Within PBEsol, monoclinic In$_3$PAsSb (Cm) is found to have an E$_f$ of -0.1 eV/atom.

24R-carborundum was studied in SCAN, where its computed band gap E$_g$ equals 2.1 eV. Experimentally, it has a band gap of 2.73 eV (24R, indirect, exciton energy gap, free-exciton binding energy not added, low temperature, optical absorption and luminescence).

Within RPBE, tetragonal MgAlCH (P4/mmm) (remark: without LO-TO splitting) is found to have a maximum zone-center phonon frequency (no LO-TO splitting) of 880 1/cm.

tetragonal Al$_3$PAs$_2$ (I-4m2) (uniaxially strained by +3.6% along [001], zero transverse strain) was studied in PBE (remark: without LO-TO splitting), where its maximum zone-center phonon frequency (no LO-TO splitting) equals 405 1/cm.

Within optB88-vdW, CsTlNb2O7 (P4/mmm) (at 8 GPa) is found to have an electronic DOS in a window of about ±0.4 eV centered on the Fermi energy of 0.243 states/eV per atom.

Within PBEsol, tetragonal SrCaMn$_2$Bi$_4$ (P4mm) (uniaxially strained by +2.4% along [100]) (remark: not the ground state; doubtful) is found to have an electronic DOS in a window of about ±0.2 eV centered on the Fermi energy of 0.693 states/eV per atom.

Pb2TiSnO6 (Pmm2) was studied in HSE06, where its computed band gap E$_g$ equals 3.1 eV.

Within r2SCAN+D3(BJ), orthorhombic AlB$_3$N$_4$ (Imm2) (at 4.5 GPa) (remark: doubtful) is found to have a hole effective mass m$_h$* harmonically averaged over directions of 1.130 m_0.

Within PBE+U, hexagonal Mg$_2$CrGaO$_5$ (P6$_3$/mmc) is found to have a magnetic moment of 0.3 μB per atom.

hexagonal MoCrS$_4$ (P-6m2) (+2.4% (0001) biaxial strain, out-of-plane dimension fixed) was studied in SevenNet-0+D3(BJ) (machine-learned potential), where its E$_{strained}$ − E$_{unstrained}$ equals 14.04 meV per atom and its average in-plane stress (tensile positive) equals 5.191 GPa.

Al4PAs2Sb (Pmm2) (+2.4% uniaxial strain along [100], other dimensions held) was studied in PBEsol, where its E$_{strained}$ − E$_{unstrained}$ equals 5.131 meV per atom and its applied uniaxial stress (σ > 0 for tension) equals 2.892 GPa.

rhombohedral AsAlO$_3$ (R3m) was studied in PBEsol+D3(BJ), where its lowest Γ-point phonon frequency excluding acoustic modes (imaginary reported as negative) equals 260.5 1/cm.